DFT results

| formula | symmetry | case | theory | remark | result |
|---|---|---|---|---|---|
| SnSi2N4 | Imma | - | PET-MAD-S 1.6+D3(BJ) (machine-learned potential) | - | Debye temperature Θ_D from the average sound velocity 917.0 K |
| BaPbZr2O6 | Amm2 | -2% biaxial strain in the (100) plane | GLLB-SC | doubtful | direction-averaged hole mass m_h (harmonic mean) 1.099 mₑ |